[r2SCAN] TiTaN2 (space group P4/mmm), face: (1 0 3): average surface energy of the equilibrium crystal shape = 1.39 J m-2, percentage of total facet area from the dominant form in the equilibrium morphology = 69 %, flatness of the equilibrium crystal habit = 1, elongation of the Wulff polyhedron = 1.1, sphericity of the Wulff shape = 0.81, E_form (5 nm NP) = -1.367 eV/atom
[DD-r2SCANH with spin-orbit coupling] pyrochlore lutetium stannate: DD-r2SCANH minimum direct gap minus fundamental gap = 0.00 eV
[r2SCAN+U] lithium manganese titanium oxide Li3Mn3Ti2O10 (space group P-1): maximum local magnetic moment = 3.36 μB, saturation magnetic polarisation Js = 0.00 T, lowest energy among non-FM spin configurations, referenced to FM = -13 meV per magnetic atom
[r2SCAN] LuSF (space group R-3m), (01-18) surface plane: E_surf = 0.79 J m-2
[r2SCAN] manganese molybdenum nitride MnMo17N36 (space group Cm): volume per atom = 9.4 Å^3/atom
[r2SCAN] ZrPt2Cu intermetallic (space group Pmmn), (100) surface plane (remark: on (100), O next to Zr, H to Cu, Pt and Zr): r2SCAN dissociative adsorption energy of H2O (adjacent fragments) = -1.62 eV
[the study of doping limits (r2SCAN, against HSE06's band edges)] calcium phosphide Ca5P8 (space group C2/m): n-type Fermi-level pinning position below the conduction band edge = -0.23 eV, p-type doping limit relative to the valence band maximum = -0.08 eV, min(n-type doping limit below CBM, p-type doping limit above VBM) = -0.23 eV
[r2SCAN, against HSE06's band edges] zinc molybdenum oxide Zn2Mo3O8 (space group P63mc), Ag_Zn: donor energy level below the bottom of the conduction band = 2.05 eV, acceptor transition level relative to the valence band maximum = 1.25 eV, trap depth of the deepest defect level, relative to the nearest band edge = 1.25 eV, defect-related photoluminescence (PL) peak energy = 1.30 eV, classical carrier capture barrier ΔEb = 1.17 eV
[AMSET in r2SCAN with spin-orbit coupling] MgCdSn2As4 (space group I-4), temperature: 300, carriers: holes, doping: 19: hole mobility at 300 K (AMSET) = 163 cm² V⁻¹ s⁻¹, S (AMSET, p = 10¹⁹ cm⁻³, T = 300 K) = 276 uV/K, peak thermoelectric power factor (PF) for holes calculated with AMSET at 300 K = 24.7 μW/(cm K²)
[r2SCAN+rVV10] Li2SrI4 (space group Cmmm): density = 4.21 g cm⁻³, energy relative to competing phases = 41 meV/atom, cohesive energy = 3.14 eV/atom
[r2SCAN] K2ZnSnSe4 (space group I-42m): bulk modulus B0 = 25 GPa
[RPBE] FeCo3 intermetallic (space group Fm-3m), (110) surface plane (remark: on (110), next to Co and Fe): RPBE energy of H2 fragments coadsorbed on neighboring sites = -0.69 eV